Y3AlN (Pm-3m), biaxial ε∥ = -1.6%, (111) plane
functional: BLYP
mean density of states in a window of roughly ±0.2 eV centred on EF: 0.413 states/eV per atom
strain energy: 6.528 meV atom⁻¹
mean in-plane normal stress in the tension-positive convention: -2.990 GPa

AgTaW2Mo4 (P4/mmm)
functional: r2SCAN
density: 13.37 g/cm^3
average nearest-neighbor distance ⟨dNN⟩: 2.745 Å
a-axis lattice constant: 4.502 Å
cell parameter along the c axis: 6.373 Å
mean distance d_avg of the 8 nearest atoms from the Ag site: 2.785 Å

TiTaNbIr (F-43m)
functional: WC
mean density of states in a window of roughly ±0.2 eV centred on EF: 0.763 states/eV per atom
average vF: 3.631 10⁵ m/s

Sc2TiSnN (P4/mmm)
functional: LDA
remark: doubtful: it includes the strain energy of another functional's geometry
formation energy per atom: -1.39 eV atom⁻¹

HfMoNb2Ge2 (I4mm)
functional: r2SCAN
lowest zone-centre optic mode frequency (negative when imaginary): 76.57 1/cm

RuRh2Pt (I-4m2), +1.5% uniaxial strain along [001], other dimensions held
functional: PBEsol
remark: without LO-TO splitting
maximum zone-center phonon frequency (no LO-TO splitting): 210 1/cm

SrCaMgSe3 (C2/c)
functional: r²SCAN+SOC
formation energy per atom: -1.99 eV atom⁻¹

Ba3Lu2O6 (I4/mmm)
functional: r2SCAN
CBM effective mass: 1.13 m₀

Y4N2Br5Cl (Cm)
functional: PBEsol
longitudinal sound velocity vl (polycrystalline): 2.846 km/s
shear sound speed (polycrystalline): 1.697 km/s
ΘD (elastic): 191.3 K

GaAlNP (P3m1), P = 1.5 GPa
functional: LDA
cell volume per atom: 15.0 Å^3/atom

Sc4InAl (Amm2)
functional: PET-MAD-S 1.6 (machine-learned potential)
cell volume per atom: 22.2 Å^3/atom

MgCN2 (Pnma), P = 6 GPa
functional: WC
calculated direct gap Eg,dir: 4.372 eV

IrAgCu2 (Pmm2)
functional: r²SCAN+SOC
cell volume per atom: 13.8 Å^3/atom

MoO2I2 (C2/c), P = 4 GPa
functional: r²SCAN+rVV10
remark: without LO-TO splitting
maximum zone-center phonon frequency (no LO-TO splitting): 854 1/cm

Ca2SrI6 (P-62m)
functional: MACE-MPA-0+D3(BJ) (machine-learned potential)
formation energy per atom: -1.91 eV atom⁻¹

LaRh2In2B (P4/mmm)
functional: LDA
mean density of states in a window of roughly ±0.2 eV centred on EF: 0.959 states/eV per atom

Na2Pb2S3 (C2/m), uniaxial ε_[001] = +1.5%, ε⊥ = 0
functional: HSE06
calculated direct gap Eg,dir: 2.139 eV

Sr2PdPtH8 (C2/m)
functional: N12
CBM effective mass: 0.32 m₀

Ga4BAs5 (I-4m2)
functional: GFN1-xTB (tight binding)
c44: 40.85 GPa
Poisson's ratio (Hill): 0.289
empirical-model Hv: 5.183 GPa
longitudinal sound velocity vl (polycrystalline): 4.763 km/s
shear sound speed (polycrystalline): 2.593 km/s
ΘD (elastic): 309.1 K

Ta3ZrW2 (P4/mmm), uniaxial ε_[001] = +3%, ε⊥ = 0
functional: WC
mean density of states in a window of roughly ±0.2 eV centred on EF: 0.994 states/eV per atom

NiIr2 (P-3m1)
functional: PBEsol+DMFT
maximum long-time d-shell magnetic moment in the paramagnetic phase: 0.157 Bohr magnetons
maximum instantaneous local moment of a d shell: 1.048 Bohr magnetons
quasiparticle mass enhancement: 1.274

BaLaAg2Zn2 (P-3m1)
functional: PBEsol
remark: without LO-TO splitting
maximum zone-center phonon frequency (no LO-TO splitting): 150 1/cm

MgSc2SiO6 (R3)
functional: r2SCAN
remark: doubtful
harmonic average of the effective mass of holes over crystal directions: 2.062 m₀

K2ScRuO6 (Amm2)
functional: r2SCAN
calculated bandgap energy: 0.00 eV